| Crystal | Space group | Case | Theory | Remark | Result |
|---|---|---|---|---|---|
| monoclinic rhodium vanadium sulfide (RhVS4) | P2/c | - | r2SCAN+rVV10 | - | net magnetic moment 0.0 μB per atom |
| PbFeO(BO3) | Pnma | - | HSE06 | - | bulk modulus in HSE06 67 GPa; shear modulus in HSE06 37 GPa; Young's modulus in HSE06 94 GPa |
| monoclinic niobium vanadium telluride (Nb3V2Te4) | C2/m | - | PBEsol | - | density 8.15 g/cm³; energy above competing phases 31 meV/atom; states at Fermi level 0.72 per eV per atom |
| cubic ruthenium silver germanide (Ru2AgGe) | Fm-3m | - | r2SCAN | - | formation energy 0.3 eV per atom |
| tetragonal thorium cobalt silicide (ThCo2Si2) | I4/mmm | - | r2SCAN | - | shear modulus 92 GPa; Young's modulus 231 GPa |
| orthorhombic potassium sodium antimonide (KNa2Sb) | Pmmn | (011) surface plane | r2SCAN | - | surface energy 0.3 J/m² |
| CeTaC2 | R-3m | - | r2SCAN | - | volume 14 Å³ per atom |
| tetragonal copper beryllium oxide (Cu2BeO3) | I-4m2 | - | HSE06 | - | calculated band gap 2.8 eV |
| YFeC | P42/mmc | - | PBEsol | - | volume 15 Å³ per atom |
| tetragonal Sr2CuSbO6 | I4/m | - | r2SCAN+U | - | formation energy -2.1 eV per atom |
| hexagonal tungsten molybdenum nitride (WMo2N6) | P-62m | - | r2SCAN | - | bulk modulus 357 GPa |
| HgZn2O3 | C2/c | - | r2SCAN | - | density 7.57 g/cm³; energy above competing phases 43 meV/atom; cohesive energy 3.17 eV/atom |
| V2NiH6 | I4/mmm | - | PBEsol | - | formation energy -0.2 eV per atom |
| monoclinic NaCaNi2Ti8N12 | C2/m | (201) surface plane | r2SCAN | - | surface energy 1.3 J/m² |
| monoclinic copper cobalt scandium oxide (Cu2CoScO5) | Pc | - | r2SCAN+U | - | density 5.33 g/cm³; energy above competing phases 68 meV/atom |
| monoclinic ytterbium molybdenum nitride (Yb2MoN4) | P2_1/c | - | r2SCAN | - | largest atomic moment 0.80 μB; magnetisation 0.00 T; lead of parallel spins over the best other order -1 meV per magnetic atom |
| monoclinic calcium iron ruthenium oxide (CaFeRuO4) | P2_1/c | - | r2SCAN+U | the magnetic order is undecided | largest atomic moment 3.93 μB; lead of parallel spins over the best other order -18 meV per magnetic atom |
| Pt2Cr3Te4 | P3m1 | - | r2SCAN | - | formation energy -0.3 eV per atom |
| ScNbO3 | P-1 | - | r2SCAN | - | formation energy -3.2 eV per atom |
| CdTeO2F2 | Cmcm | - | r2SCAN | - | net magnetic moment 0.0 μB per atom |
| trigonal Ta4WFe intermetallic | P-3m1 | - | r2SCAN | - | formation energy 0.1 eV per atom |
| triclinic yttrium scandium zirconium oxide (YScZrO5) | P1 | - | r2SCAN | - | formation energy -3.8 eV per atom |
| rhombohedral CoTeO3 | R-3 | - | r2SCAN+U+rVV10 | - | net magnetic moment 0.0 μB per atom |
| cubic TmFeRh2 intermetallic | Fm-3m | (110) surface plane | r2SCAN | - | surface energy 1.4 J/m² |
| orthorhombic tungsten silicide (W5Si2) | Cmmm | - | r2SCAN | - | volume 15 Å³ per atom |
| bilayer Ruddlesden–Popper La3Ni2O7 | Cmcm | (111) surface plane | r2SCAN | - | surface energy 1.2 J/m² |
| monoclinic Li3Ca2SbO6 | C2/m | - | r2SCAN | - | volume 12 Å³ per atom |
| trigonal K2Fe5Ge6O19(OH)3 | P3 | - | r2SCAN+U | - | bulk modulus 152 GPa |
| CrNb15O13 | P4/mmm | - | r2SCAN | the magnetic order is undecided | net magnetic moment 0.0 μB per atom |
| orthorhombic thallium tin sulfide (Tl4SnS3) | Pna2_1 | - | r2SCAN+rVV10 | - | formation energy -0.4 eV per atom |
| hexagonal cadmium beryllium oxide (Cd2BeO3) | P6_3mc | - | r2SCAN | - | net magnetic moment 0.0 μB per atom |
| orthorhombic silver strontium oxide (Ag2Sr2O3) | Imm2 | - | the learned potential PET-MAD, at its own relaxed structure and not DFT's | - | volume in a learned potential, at its own relaxed structure 18.25 Å³ per atom; formation energy in a learned potential, at its own relaxed structures -1.640 eV per atom; energy above rivals in a learned potential, at its own relaxed structures 180 meV per atom |